DFT results

Within PBEsol, Sr2RuInO6 in Fm-3m (remark: not the ground state; doubtful: the gap is so narrow that the bands may be inverted) is found to have a hole effective mass m_h* harmonically averaged over directions of 1.700 m₀. tetragonal LaLuCu₂O₂Se₂ in P4mm, No. 99 was studied in PBEsol, where its hole effective mass m_h* harmonically averaged over directions equals 0.490 m₀, its Voigt–Reuss–Hill shear modulus equals 31.92 GPa, its VRH Young's modulus equals 85.63 GPa, its C11 equals 182.5 GPa and its C12 equals 54.27 GPa. cubic LiZrPtIn in F-43m, No. 216 was studied in vdW-DF3-opt2, where its hole effective mass m_h* harmonically averaged over directions equals 0.744 m₀, its Voigt–Reuss–Hill shear modulus equals 64.57 GPa, its VRH Young's modulus equals 165.6 GPa, its C11 equals 175.9 GPa and its C12 equals 101.8 GPa. Within AM05, Rb2CdSnBr6 in R3 is found to have a hole effective mass m_h* harmonically averaged over directions of 0.729 m₀. tetragonal Li₂TlGaTe₄ in I-4, No. 82 was studied in LDA, where its hole effective mass m_h* harmonically averaged over directions equals 0.342 m₀. Within r²SCAN+D3(BJ), tetragonal Ca₄AsS₂Cl in I4/mmm, No. 139 is found to have a hole effective mass m_h* harmonically averaged over directions of 0.544 m₀. tetragonal BeAg₂PbS₄ in I-4, No. 82 was studied in r2SCAN (remark: doubtful), where its hole effective mass m_h* harmonically averaged over directions equals 0.821 m₀. monoclinic K₃La₃S₃TeSe₂ in Cm, No. 8 was studied in PBEsol+D3(BJ), where its hole effective mass m_h* harmonically averaged over directions equals 0.742 m₀. monoclinic RbTl₂InBr₄ in P2/m, No. 10 was studied in r2SCAN (remark: doubtful), where its hole effective mass m_h* harmonically averaged over directions equals 0.402 m₀. monoclinic Rb₂LaBiTe₂S₂ in P2/m, No. 10 was studied in HSE06, where its hole effective mass m_h* harmonically averaged over directions equals 0.912 m₀. Within BLYP, K2GaCl5 in I4mm (remark: doubtful) is found to have a hole effective mass m_h* harmonically averaged over directions of 2.916 m₀. Within PBEsol, tetragonal K₄Li₄SeSTe₂ in I4mm, No. 107 (remark: doubtful) is found to have a hole effective mass m_h* harmonically averaged over directions of 0.883 m₀. tetragonal SrZnGeS₄ in I-4, No. 82 was studied in LDA, where its hole effective mass m_h* harmonically averaged over directions equals 1.393 m₀. hexagonal MgCdZnS₃ in P6₃mc, No. 186 was studied in PBEsol, where its hole effective mass m_h* harmonically averaged over directions equals 0.611 m₀, its Voigt–Reuss–Hill shear modulus equals 20.84 GPa, its VRH Young's modulus equals 56.37 GPa, its C11 equals 91.86 GPa and its C12 equals 51.12 GPa. Within TASK, Al2Te2ClBr in Cm is found to have a hole effective mass m_h* harmonically averaged over directions of 0.530 m₀. Within TASK, tetragonal Zn₄SSeTe₂ in I-42m, No. 121 is found to have a hole effective mass m_h* harmonically averaged over directions of 0.322 m₀.